First-principles data

When AlSbO₃ (R3̄, rhombohedral) is calculated with r2SCAN+rVV10, the specific heat at constant volume at 298 K is 0.447 J/(g K).

We ran r²SCAN on Ba₄AgAuO₆ (Cmcm, orthorhombic) and found that its specific heat at constant volume at 298 K is 0.278 J/(g K).

When BaAg₂GeSeS₃ (P1, triclinic) is calculated with r2SCAN+rVV10, the specific heat at constant volume at 298 K is 0.310 J/(g K).

When GaGeAsS (P3m1, trigonal) is calculated with r2SCAN+rVV10, the specific heat at constant volume at 298 K is 0.366 J/(g K).

When Na₃Ni(CO₃)(PO₄) (P2₁/m, monoclinic) is calculated with r2SCAN+U, the specific heat at constant volume at 298 K is 0.797 J/(g K).

We ran r2SCAN+U on Ba₃MnTa₂O₉ (P3̄m1, trigonal) and found that its specific heat at constant volume at 298 K is 0.316 J/(g K).

When Mg₂GaTaN₄ (Pmn2₁, orthorhombic) is calculated with r²SCAN, the specific heat at constant volume at 298 K is 0.400 J/(g K).

We ran r²SCAN on wurtz-stannite Li₂CdGeO₄ and found that its specific heat at constant volume at 298 K is 0.559 J/(g K).